formula  space group  case  method  remark  result
ScIn$_7$N$_8$ (scandium indium nitride)  C2/m  O$_{N}$ (site 1 of 4), site fraction 1/16  PBEsol  -  theoretical highest occupied to lowest unoccupied eigenvalue gap 0.000 eV
Hf-Au-Al compound Hf$_3$Au$_2$Al  Fd$\bar{3}$m  -  vdW-DF-cx  -  theoretical highest occupied to lowest unoccupied eigenvalue gap 0.000 eV
InAl$_5$Sb$_6$ (indium aluminum antimonide)  Pm  V$_{Sb}^{0}$ (site 5 of 6), 24 atoms per supercell  HSE06  -  theoretical highest occupied to lowest unoccupied eigenvalue gap 0.000 eV
Hg3Zn2SeTe4  Imm2  -  PBEsol  -  theoretical highest occupied to lowest unoccupied eigenvalue gap 0.000 eV
α-SrSiO3  C2/c  Mn substituting for Si (site 2 of 2), 1 in 6  PBEsol  -  theoretical highest occupied to lowest unoccupied eigenvalue gap 0.542 eV
Ga$_7$AlAs$_7$Sb  R3m  -  r²SCAN+rVV10  -  theoretical highest occupied to lowest unoccupied eigenvalue gap 0.118 eV
HgZnSn$_2$Sb$_4$ (mercury zinc tin antimonide)  I$\bar{4}$  Tl$_{Hg}$, 20% Tl doping  GAM  -  theoretical highest occupied to lowest unoccupied eigenvalue gap 0.000 eV
InSb5Te9  Cm  Br substituting for Te (site 4 of 9), 5.56% Br  LDA  -  theoretical highest occupied to lowest unoccupied eigenvalue gap 0.000 eV
Cu2CdSnS2Se2  Fmm2  Te substituting for Se, 1 in 8  HSE12s+SOC  -  theoretical highest occupied to lowest unoccupied eigenvalue gap 0.994 eV
chalcopyrite zinc tin phosphide  -  Mo$_{Sn}$, site fraction 1/10  PBEsol  -  theoretical highest occupied to lowest unoccupied eigenvalue gap 0.150 eV
In$_4$N$_3$As  P3m1  V$_{In}^{0}$ (site 2 of 4), 32 atoms per supercell  PBEsol  -  theoretical highest occupied to lowest unoccupied eigenvalue gap 0.000 eV
GeBiSbTe4  P2  neutral Sb self-interstitial, 28-atom host supercell  HSE06  -  theoretical highest occupied to lowest unoccupied eigenvalue gap 0.000 eV
CsLaMnCl$_6$ (cesium lanthanum manganese chloride)  P312  Sb$_{Mn}$, site fraction 1/6  r²SCAN  doubtful: the run may have ended in a false, metastable or unconverged electronic or spin state  theoretical highest occupied to lowest unoccupied eigenvalue gap 0.000 eV
In$_2$Al$_2$PSb$_3$  Pm  Sn$_{Sb}$ (site 1 of 3), site fraction 1/12  mBEEF  -  theoretical highest occupied to lowest unoccupied eigenvalue gap 0.000 eV
RuSeTe  P2$_1$3  Ru$_{Te}^{0}$, 24 atoms per supercell  PBEsol  -  theoretical highest occupied to lowest unoccupied eigenvalue gap 0.000 eV
Sn4Ge9Si3  P1  -  r²SCAN+rVV10  -  theoretical highest occupied to lowest unoccupied eigenvalue gap 0.087 eV
In5Ga3TeSe7  Pm  -  rVV10  -  theoretical highest occupied to lowest unoccupied eigenvalue gap 0.000 eV
Y4CSn2  I4/mmm  neutral Y vacancy (10-fold site), 35-atom cell  HSE06  -  theoretical highest occupied to lowest unoccupied eigenvalue gap 0.000 eV
SnSi$_4$ (tin silicide)  I$\bar{4}$m2  -  LDA  -  theoretical highest occupied to lowest unoccupied eigenvalue gap 0.000 eV
fergusonite lutetium niobate  -  P$_{O}$ (4-fold site), 12.5% P doping  TM  -  theoretical highest occupied to lowest unoccupied eigenvalue gap 0.438 eV
Ru-Al compound RuAl$_2$  Fddd  Ga$_{Ru}$, site fraction 1/8  HSE06  -  theoretical highest occupied to lowest unoccupied eigenvalue gap 0.000 eV
YPt2B  P3212  Co substituting for Pt, 1 in 18  PBEsol  -  theoretical highest occupied to lowest unoccupied eigenvalue gap 0.000 eV
WMoS$_3$Se  Imm2  Fe$_{Mo}$ (site 1 of 2), site fraction 1/4  rVV10  -  theoretical highest occupied to lowest unoccupied eigenvalue gap 0.000 eV
Ba6Ni5O15  R32  -  PBEsol  -  theoretical highest occupied to lowest unoccupied eigenvalue gap 0.030 eV
CuGa$_3$Al$_2$O$_8$ (copper gallium aluminum oxide)  Imm2  F$_{O}$ (next to 2 Al and 2 Ga), site fraction 1/16  PBEsol  -  theoretical highest occupied to lowest unoccupied eigenvalue gap 0.000 eV
YScAlN$_3$ (yttrium scandium aluminum nitride)  P3m1  Zn$_{Al}$ (site 1 of 2), site fraction 1/8  B1WC  -  theoretical highest occupied to lowest unoccupied eigenvalue gap 0.000 eV
stannite CZTSe  -  Co$_{Cu}$, site fraction 1/8  WC  doubtful: the moment doesn't fit the electron count, so bands are partly filled on this k-mesh  theoretical highest occupied to lowest unoccupied eigenvalue gap 0.000 eV
ReOF$_2$  -  nanosheet  r²SCAN  -  theoretical highest occupied to lowest unoccupied eigenvalue gap 0.000 eV
Ta-Ru-In compound TaRu$_2$In  P4/mmm  Pb$_{In}$, site fraction 1/8  r²SCAN-L  -  theoretical highest occupied to lowest unoccupied eigenvalue gap 0.000 eV
ZrTiSi$_2$Se$_2$  P4mm  Se$_{i}^{0}$, 48 atoms per supercell  TM  -  theoretical highest occupied to lowest unoccupied eigenvalue gap 0.000 eV
hexagonal gallium(III) phosphide  -  Se$_{Ga}$, 6.25% Se doping  revPBE0  -  theoretical highest occupied to lowest unoccupied eigenvalue gap 1.235 eV; total spin magnetic moment of the cell 1 Bohr magnetons; max. atomic spin moment m$_s$ 0.254 Bohr magnetons
In$_4$Ga$_4$As$_7$Sb  Pm  -  PBEsol  -  theoretical highest occupied to lowest unoccupied eigenvalue gap 0.000 eV